Calculated properties

Measurements on Fe3O4 (magnetite, Fd-3m) find a bulk modulus of 183 GPa (static compression). r2SCAN+U gives Fe3O4 (ferroferric oxide) (P2_1/m) an incompressibility of 163 GPa.

r2SCAN+rVV10 predicts that BeAs2O6 (C2) has an incompressibility of 53 GPa.

r2SCAN+U gives ordered Cu2OsTa0.75Nb0.25O6 (R-3) an incompressibility of 233 GPa.

DFT (r2SCAN) predicts that Ba3Sr6La6Al6Re4O35 (C2/m) has an incompressibility of 165 GPa.

DFT (r2SCAN) gives beta-Ti2Se an incompressibility of 136 GPa.

r2SCAN+rVV10 gives LiBaBi (P63/mmc) an incompressibility of 30 GPa.

DFT (r2SCAN) gives K3Ni3GeTa3O17 (P3m1) an incompressibility of 200 GPa.

DFT (r2SCAN) gives Mn3AlB (P6_3/mmc) an incompressibility of 102 GPa.

r2SCAN+rVV10 predicts that B6Sb (R-3m) has an incompressibility of 170 GPa.

DFT (r2SCAN) predicts that BeZr2O5 (P21/c) has an incompressibility of 157 GPa.

DFT (PBEsol) gives Ta12CrGa5C6 (P-62m) an incompressibility of 214 GPa.

DFT (r2SCAN) predicts that Cm6NiTe2 (P-62m) has an incompressibility of 56 GPa.

r2SCAN+rVV10 gives Sr2Zn4Mn2As2Te5 (I-4m2) an incompressibility of 50 GPa.

DFT (r2SCAN) gives KSrTiRuO6 (Pmmm) an incompressibility of 185 GPa.

r2SCAN+rVV10 gives KVMoO6 (Cm) an incompressibility of 55 GPa.

r2SCAN+rVV10 gives Cr2Se2IBr (P3m1) an incompressibility of 32 GPa.

DFT (r2SCAN) gives TlIn5S8 (C2/m) an incompressibility of 44 GPa.

DFT (r2SCAN) predicts that Ta13Ir12Cu2 (I4/mmm) has an incompressibility of 277 GPa.

r2SCAN+rVV10 gives ZrAsTe (Immm) an incompressibility of 71 GPa.

r2SCAN+rVV10 gives In2AlAs3 (I-4m2) an incompressibility of 66 GPa.

DFT (r2SCAN) predicts that Co5Al6 (Immm) has an incompressibility of 152 GPa.

DFT (r2SCAN) predicts that Li4NbO5 (P-1) has an incompressibility of 81 GPa.

DFT (r2SCAN) gives ScMnAu4 (P4/mmm) an incompressibility of 129 GPa.

DFT (r2SCAN) predicts that ZnAu2GeS4 (I-4) has an incompressibility of 51 GPa.